Within MACE-MPA-0 (machine-learned potential), Ga4HfGeSi2O14 [Cm, #8] is found to have a lowest zone-center optical phonon frequency (negative if imaginary) of -79.41 cm-1.

Within RPBE, SnGe2O6 [C222] is found to have an E_f of -1.4 eV atom⁻¹.

Within PBEsol, a freestanding sheet of CdPb3O4 (cadmium lead oxide) (+2.4% biaxial strain in its plane) (remark: doubtful) is found to have an IP of 4.2 eV.

bismuth antimonate [P21/c, #14] (-1.5% biaxial strain in the (001) plane) was studied in PBEsol, where its lattice constant a equals 5.656 Å, its length of lattice vector b equals 8.452 Å, its length of lattice vector c equals 7.792 Å, its theoretical density equals 7.471 g cm⁻³, its mean NN distance equals 2.000 Å and its distance from oxygen to the closest atom in its first coordination shell equals 1.917 Å.

Within PBEsol, Na3AgO (sodium silver oxide) [Pm-3m, #221] (-0.8% biaxial strain in the (001) plane) is found to have a cell volume per atom of 19 Å³/atom.

Ga2AlP2As [P3m1, #156] (-3.6% biaxial strain in the (0001) plane) was studied in GFN1-xTB (tight binding), where its strain-induced change in total energy equals 28.52 meV/atom and its average of the two in-plane principal stresses (tension taken as positive) equals -6.071 GPa.

PdNi intermetallic [Pmmn, #59] was studied in SevenNet-l3i5 (machine-learned potential), where its compression modulus equals 183 GPa.

Within EAM (force field), TiTa2Al9 intermetallic [Fmmm, #69] (+1% biaxial strain in the (001) plane) is found to have a lowest zone-center optical phonon frequency (negative if imaginary) of -37.20 cm-1.